Calculated properties

formula	symmetry	system	theory	remark	result
TiTa$_2$C$_3$(011)	Immm	terminated by half a plane of Ti, with C beneath	r2SCAN	-	perpendicular relaxation of the outermost titanium atoms away from the slab's central plane -0.18 Å
LiTbSe$_2$	R$\bar{3}$m	Li monovacancy	HSE06	further charges may be stable; 4f levels left out	acceptor level (0/-) above E$_v$ 0.03 eV; acceptor level (0/-) below E$_c$ 2.28 eV
KZnSb	P6$_3$/mmc	-	r2SCAN+rVV10	-	E$_{form}$ -0.50 eV/atom
HfMn$_6$Sn$_6$(10$\bar{1}$0)	P6/mmm	terminated by half a plane of Sn, with 4 Mn beneath and, on the other side, terminated by half a plane of Sn, with HfMn$_2$Sn$_2$ beneath	r2SCAN	-	average surface energy 1.09 J m⁻²; mean direction-averaged surface stress (tensile positive) 1.0 N/m
Rh3PdIn4	R-3m	(10-11) surface, ending in Pd over In and, on the other side, ending in In over Rh, In, Rh, In and Rh	r2SCAN	-	average surface energy 1.38 J m⁻²; mean direction-averaged surface stress (tensile positive) 1.7 N/m
wurtzite BP	P6$_3$mc	N substituting for P, in the growth regime where the defect forms most readily	r2SCAN with HSE06 band edges	-	energy of formation for net charge 0 with the electron chemical potential at the VBM 3.23 eV; energy of formation for net charge -1 with the electron chemical potential at the VBM 5.53 eV
inverse spinel MgFe$_2$O$_4$(001)	Imma	terminated by half a plane of Fe$_2$O$_4$, with Fe beneath	r2SCAN+U	-	perpendicular relaxation of the outermost iron atoms away from the slab's central plane -0.57 Å; perpendicular relaxation of the outermost oxygen atoms away from the slab's central plane 0.16 Å
SrLaGaO4	I4mm	Mg on La's site, in the growth that favours it most	r2SCAN with HSE06 band edges	further charges may be stable	formation energy (E$_F$ = E$_g$/2) 1.71 eV